a-HfO2 on a-SiO2, Hf atom (bonded to 7 O at 2.04 to 2.29 Å; bonded to the added O; 3.1 Å into the amorphous HfO2 from the interface) at interstitial O (charge -2; 1.1 Å into the amorphous HfO2 from the interface) in a stack by HSE06 ΔSCF (remark: atoms' shifts narrowly missed their lab check; one small model of the interface; the frozen core made Hf's shifts 21% too large in test molecules) -> Hf 4f binding energy shift with respect to the same atom without the defect -0.94 eV
a-HfO2 on a-InGaZnO4, Hf atom (bonded to 8 O at 2.09 to 2.75 Å; 1.8 Å from the defect's centre; 1.2 Å into the amorphous HfO2 from the interface) at an O vacancy (charge +2; 1.9 Å into the amorphous HfO2 from the interface) in a stack by HSE06 ΔSCF (remark: atoms' shifts narrowly missed their lab check; one small model of the interface; includes a wider rearrangement of the stack; atoms move off their sites; the defect has rebonded away from its first site; the frozen core made Hf's shifts 21% too large in test molecules) -> Hf 4f binding energy shift with respect to the same atom without the defect 0.70 eV
orthorhombic Hf0.5Zr0.5O2(100)/amorphous SiO2 stack, Hf atom (bonded to 6 O at 1.94 to 2.54 Å and 1 H at 2.10 Å; bonded to the added H; 1.3 Å into the orthorhombic Hf0.5Zr0.5O2 from the interface) at an O vacancy with added H (charge -1; 0.3 Å into the amorphous SiO2 from the interface) in a stack by r2SCAN ΔSCF on HSE06 geometries (remark: atoms' shifts narrowly missed their lab check; one small model of the interface; the alloy is an ordered stand-in; atoms move off their sites; the frozen core made Hf's shifts 21% too large in test molecules) -> Hf 4f core-level shift vs. the average line in pristine orthorhombic Hf0.5Zr0.5O2 -0.75 eV